Sr2PbSnO6 in P21/c (at 4 GPa) was studied in HSE06 hybrid DFT, where its d_max from Sn to its first coordination shell equals 2.053 Å and its (V − V_0)/V_0 equals -2.564 %.